Cd substituting for Al in CaAl2B2O7 (space group R32) (1 in 8) was studied in PBEsol+U, where its net spin magnetic moment per cell equals 1 μB and its largest single-site spin moment (m<sub>max</sub>) equals 0.374 μB.